Computed values

W (space group Im-3m, #229), ordered alloy with niobium at a site fraction x = 1/16 on the tungsten sublattice, W15Nb cell in Pm-3m, no net charge by r2SCAN -> mean lattice constant a (of the host's cell) 3.174 Å
rock-salt MgO, substitutional boron on the magnesium site next to substitutional lithium on the magnesium site (BMg–LiMg), charge +1, spin 1/2, about Cs symmetry, nucleus: Mg with 6 O at 2.04 to 2.14 Å, 2.14 Å from the atom with the most spin, mean of 2 alike by r2SCAN on HSE06 geometries (remark: HSE06, which gave the structure, may spread the hole too far) -> quadrupole coupling eQVzz/h of ²⁵Mg 1.96 MHz, net spin on the atom (in its Voronoi cell) -0.005 electrons
aqueous cleavage of the Si-O bond of Si(OH)3-OPO(OH)2 (a cluster model of phosphosilicate glass) by HF2⁻ with NH4⁺, 3 more waters included explicitly, 1 mol dm⁻³ etchant with its components already associated, proceeds associatively by B3LYP-D4/C-PCM (remark: this method missed its lab check) -> Gibbs energy rise at 25 °C (between the two points that set ωB97M-V's barrier) 43.9 kJ/mol
subsurface interstitial F under the Si-terminated tetragonal WSi2(112) surface, the most weakly bound atom of an adsorbed layer of 9.7 F atoms/nm² (8 per cell), with the others left on the surface, most stable site 2.15 to 4.3 Å deep by rev-vdW-DF2 (remark: metastable, as a structure with a displaced host atom lies lower) -> vibrational frequency of F in the fixed host (lowest of three modes) 233 cm⁻¹, vibrational frequency of F in the fixed host (middle of three modes) 299 cm⁻¹, vibrational frequency of F in the fixed host (highest of three modes) 674 cm⁻¹